First-principles data

We ran r2SCAN meta-GGA on Ta4GeC2S (P-6m2) and found that its intensity reflection coefficient at 450 nm is 48 %, its intensity reflection coefficient at 550 nm is 56 %, its intensity reflection coefficient at 633 nm is 64 % and its intensity reflection coefficient at 650 nm is 65 %.